a-InGaZnO4 at a low density of 5.53 g/cm³, O atom (of a hydroxyl; neighbours In at 2.13 Å (which has 5 O), In at 2.16 Å (6 O); H at 0.982 Å; 0.98 Å from the defect) at interstitial H (charge -1; as a hydroxyl; nearest metals Zn at 2.3 Å, In at 2.5 Å, In at 2.6 Å, In at 3.0 Å and Ga at 3.5 Å) by r2SCAN meta-GGA (remark: not checked against measurements; a learned potential made the glass; metals trap two of the electrons, and in HSE06 such forms are almost never as stable as charge +1; includes a lasting rearrangement of the glass; without the cell's charged background, about 0.2 eV higher per unit of positive charge; with the core hole its sign may differ) → initial-state O 1s core-level binding energy shift relative to the O average in the defect-free film -0.02 eV, initial-state chemical shift of the O 1s XPS binding energy from the same atom's defect-free value 0.24 eV
RbAu3Ga2 (#62), r²SCAN geometry, b < c < a setting by LAK → vF (Fermi-surface average) 5.62 ×10⁵ m/s
cubic gallium arsenide, Ga vacancy, net magnetization 3 μB (q = 0), 2 μB (q = -1) by DD-r2SCAN (remark: the spin is unsure) → mass-weighted lattice relaxation ΔQ between the 0 and -1 charge states 3.61 amu^½ Å, largest atomic displacement between the 0 and -1 charge states 0.28 angstrom
an isolated pair of neutral Lu and Au atoms, lowest electronic state found, the interaction energy over the bare nuclei's repulsion by scalar-relativistic r2SCAN (remark: not checked against measurements) → ratio of the interatomic potential to the unscreened nuclear Coulomb repulsion at 0.45 Å 0.0414, ratio of the interatomic potential to the unscreened nuclear Coulomb repulsion at 0.5 Å 0.0324, ratio of the interatomic potential to the unscreened nuclear Coulomb repulsion at 0.6 Å 0.0197, ratio of the interatomic potential to the unscreened nuclear Coulomb repulsion at 0.7 Å 0.0125, ratio of the interatomic potential to the unscreened nuclear Coulomb repulsion at 0.8 Å 0.00813, ratio of the interatomic potential to the unscreened nuclear Coulomb repulsion at 0.9 Å 0.00536
4H-silicon carbide, interstitial O next to a Si vacancy, 4H polytype, charge -1, spin 1/2, on the hexagonal site of Si, about Cs symmetry, nucleus: Si with 4 C at 1.87 to 1.90 Å, 4.56 Å from the atom with the most spin, mean of 2 alike by PBEsol on HSE06 geometries (remark: the isotropic part lacks core polarization) → isotropic hyperfine constant a(²⁹Si) -10.5 MHz, A_dip(²⁹Si) (A∥ = A_iso + 2A_dip) -1.23 MHz
m-hafnium oxide, substitutional As on the Hf site by DD-RSH-CAM → closest arsenic–oxygen distance, charge state +1 1.78 angstrom, magnitude of the As displacement from its lattice site for defect charge +1 0.25 angstrom, closest arsenic–oxygen distance, charge state -1 1.80 angstrom, magnitude of the As displacement from its lattice site for defect charge -1 0.41 angstrom
hexagonal gallium nitride, substitutional F on the N site next to substitutional Al on the Ga site, charge state +2 by r2SCAN meta-GGA (remark: such values missed their lab check) → mean initial-state N 1s binding energy shift of 3 atoms at 2.3 Å from the defect centre, relative to the pristine crystal 0.58 eV, initial-state N 1s core-level binding energy shift relative to the pristine crystal for an atom 3.1 Å from the defect center 0.92 eV, mean initial-state N 1s binding energy shift of 2 atoms at 3.4 Å from the defect centre, relative to the pristine crystal 0.97 eV, initial-state N 1s core-level binding energy shift relative to the pristine crystal for an atom 3.9 Å from the defect center 0.96 eV, mean initial-state N 1s binding energy shift of 2 atoms at 4.2 Å from the defect centre, relative to the pristine crystal 0.99 eV
PF2O adsorbed on the Ru (0001) facet by r2SCAN+rVV10//rev-vdW-DF2 (remark: the same calculation in rev-vdW-DF2 missed its lab check) → energy of formation from H2O(g), PH3(g), HF(g) and H2(g) -3.61 eV
AlBr2I adsorbed on Al-terminated Al3Ta(110) by optB88-vdW//rev-vdW-DF2 (remark: the same calculation in rev-vdW-DF2 missed its lab check on binding energies) → harmonic Gibbs free energy of adsorption at 10 Pa and 200 °C -1.11 eV, harmonic Gibbs free energy of adsorption at 10 Pa and 300 °C -0.84 eV, harmonic Gibbs free energy of adsorption at 10 Pa and 400 °C -0.57 eV
B-tantalum pentoxide (#15), substitutional H on the O site, 8f Wyckoff site, 2 Ta neighbours, mean distance 1.92 Å by DD-RSH-CAM → closest hydrogen–tantalum distance, charge state +1 1.95 angstrom, magnitude of the H displacement from its lattice site for defect charge +1 0.11 angstrom, closest hydrogen–tantalum distance, charge state 0 1.91 angstrom, magnitude of the H displacement from its lattice site for defect charge 0 0.09 angstrom
monoclinic P21/c Hf0.5Zr0.5O2 co-doped with Ca (6.25%) and W (6.25%) on the cation sublattice, zero stress, one Hf14Zr14Ca2W2O64 special quasirandom structure (SQS) by r2SCAN meta-GGA → average low-frequency dielectric constant at constant strain 20.3, smallest principal component of the clamped static dielectric tensor 16.5, intermediate principal low-frequency dielectric constant at constant strain, ionic plus electronic 21.5, largest principal static relative permittivity ε^S 22.9
amorphous In-Ga-Zn-O (In:Ga:Zn = 10:1:1), O atom (neighbours In at 2.04 Å (which has 4 O), In at 2.07 Å (5 O), In at 2.15 Å (5 O); 2.58 Å from the defect) at an O vacancy holding one H (charge +1; as H on metal; the missing O was bonded to 3 In; nearest metals In at 2.0 Å, In at 2.3 Å, In at 2.4 Å, In at 3.1 Å and In at 3.6 Å) by HSE06 on r2SCAN geometries (remark: such values missed their lab check; a learned potential made the glass) → ¹⁷O quadrupole coupling constant (C_Q) 5.54 MHz, quadrupolar asymmetry parameter ηQ 0.34
F_i in a-Ga2O3, q = -1, fluoride, d(F–Ga) = 2.05 Å, 2.05 Å by r2SCAN meta-GGA (remark: a learned potential made the glass) → harmonic frequency of the defect's highest localized mode with the host clamped 366 cm-1, net atomic charge of that F from Bader analysis -0.81 e
4-layer stack of InSe in AbbA BccB CaaC AbbA stacking, sites labeled bottom to top, uppercase for anions, carriers induced equally by top and bottom gates, Fermi-Dirac occupations at 300 K, frozen geometry by r2SCAN+rVV10 (remark: not checked against measurements) → carrier density in layer 3 from the bottom normalized to the total of 1×10¹³ electrons/cm² 0.29, carrier density in layer 4 from the bottom normalized to the total of 1×10¹³ electrons/cm² 0.22, carrier density in layer 1 from the bottom normalized to the total of 3×10¹³ electrons/cm² 0.27, carrier density in layer 2 from the bottom normalized to the total of 3×10¹³ electrons/cm² 0.22, carrier density in layer 3 from the bottom normalized to the total of 3×10¹³ electrons/cm² 0.22, carrier density in layer 4 from the bottom normalized to the total of 3×10¹³ electrons/cm² 0.28
gas-phase ion-pair formation e⁻ + BH2(NEtMe) → BH(NEtMe)⁺ + H⁻ + e⁻ by PBE0-D3(BJ)//ωB97X-D3(BJ) (remark: not checked against measurements) → 0 K thermochemical threshold energy 10.06 eV
rock-salt tantalum carbide, interstitial H, in the lowest-energy configuration along its migration path by DFT (PBEsol) (remark: not checked against measurements) → algebraically smallest eigenvalue of Pij, the elastic dipole tensor (positive if the crystal expands) 3.5 eV, intermediate eigenvalue of the elastic dipole tensor (positive for lattice expansion) 7.7 eV, elastic dipole tensor, max. principal value (> 0 for expansion) 7.7 eV